According to r²SCAN+rVV10 with HSE06 band edges, a film of hexagonal holmium(10-10) on hexagonal magnesium boron nitride (10-10) (remark: this method failed a lab check: a barrier's change between two metals on one substrate; 4f levels left out) has an electron barrier of 0.274 eV and a hole barrier of 2.30 eV.
According to r²SCAN+rVV10 with HSE06 band edges, niobium(110)/lanthanum aluminate (10−14) has an electron barrier of 1.02 eV.
According to r²SCAN+rVV10 with HSE06 band edges, titanium(10-10)/1L-SnSe2 (remark: the sheet didn't stay whole; this method failed a lab check: a barrier's change between two contacts, against spectra) has an electron barrier of 0.524 eV and a hole barrier of 0.911 eV.
At the r²SCAN+rVV10 with HSE06 band edges level, a film of cubic nickel monoaluminide (110) on titanium dioxide (100) (P42/mnm), lattice match 2 (remark: this method failed a lab check: a barrier's change between two metals on one substrate) shows an electron barrier of 0.462 eV and a hole barrier of 2.91 eV.
According to r²SCAN+rVV10 with HSE06 band edges, Im-3m Mo(110) on I41/a NbO2(100) (remark: this method failed a lab check: a barrier's change between two metals on one substrate) has an electron barrier of 0.336 eV and a hole barrier of 1.18 eV.
At the r²SCAN+rVV10 with HSE06 band edges level, Fm-3m Al(110) on P3121 BaZnO2(01-12) (remark: this method failed a lab check: a barrier's change between two metals on one substrate) shows an electron barrier of 1.71 eV and a hole barrier of 2.27 eV.
At the r²SCAN+rVV10 with HSE06 band edges level, a film of rhombohedral bismuth(01-12) on rhombohedral zinc hexafluorostannate (01-12) (remark: this method failed a lab check: a barrier's change between two metals on one substrate) shows an electron barrier of 0.150 eV and a hole barrier of 6.18 eV.
According to r²SCAN with HSE06 band edges, a dimolybdenum carbide/gallium arsenide (001) Schottky contact (remark: this method failed a lab check: a barrier's change between two contacts on one III–V crystal; this method failed a lab check: a barrier's change between two nitrides or other such compounds on Si or Ge) has an electron barrier of 0.669 eV and a hole barrier of 0.556 eV.
According to r²SCAN+rVV10 with HSE06 band edges, a film of bcc tantalum(110) on orthorhombic La2TiO5(100) (remark: this method failed a lab check: a barrier's change between two metals on one substrate) has an electron barrier of 1.09 eV and a hole barrier of 4.00 eV.
According to r²SCAN+rVV10 with HSE06 band edges, a film of orthorhombic Ag3Sn(001) on tetragonal tellurium dioxide (101) (remark: this method failed a lab check: a barrier's change between two metals on one substrate) has an electron barrier of 1.46 eV and a hole barrier of 2.66 eV.
At the r²SCAN+rVV10 with HSE06 band edges level, a film of CsCl-type thorium monotelluride (111) on rhombohedral nickel chloride (0001) (remark: this method failed a lab check: a barrier's change between two metals on one substrate) shows an electron barrier of 1.18 eV and a hole barrier of 3.05 eV.
At the r²SCAN+rVV10 with HSE06 band edges level, a film of tetragonal trinickel phosphide (100) on tetragonal K2HgO2(001) (remark: this method failed a lab check: a barrier's change between two metals on one substrate) shows an electron barrier of 0.716 eV and a hole barrier of 2.57 eV.
At the r²SCAN+rVV10 with HSE06 band edges level, gold(111)/1L-WSi2N4 (remark: this method failed a lab check: a barrier's change between two contacts, against spectra) shows an electron barrier of 1.45 eV and a hole barrier of 1.25 eV.
According to r²SCAN+rVV10 with HSE06 band edges, a film of C49 zirconium disilicide (010) on orthorhombic indium monosulfide (100) (remark: this method failed a lab check: a barrier's change between two metals on one substrate) has an electron barrier of 0.0621 eV and a hole barrier of 1.83 eV.
At the r²SCAN+rVV10 with HSE06 band edges level, antimony(0001)/1L-SnS (remark: this method failed a lab check: a barrier's change between two contacts, against spectra) shows an electron barrier of 1.09 eV and a hole barrier of 1.05 eV.
At the r²SCAN with hybrid band edges level, an amorphous SiO0.8N0.8/gallium nitride stack (remark: a learned potential made the glass; this method failed a lab check: barrier for electrons) shows an electron barrier of 3.21 eV.